Calculated properties

| compound | space group | system | functional | result |
|---|---|---|---|---|
| gallium monophosphide (GaP) | - | Znᵢ diffusion, net charge 0 | HSE06 | migration barrier (in all three dimensions) 1.18 eV |
| 4H-carborundum | P6₃mc | migration of the N_C–V_C pair, singly negative | r2SCAN | migration barrier (within the (0 0 1) plane) 3.85 eV; top of the highest hop in which the guest moves 3.44 eV; upper bound on the migration barrier (in all three dimensions) 5.15 eV |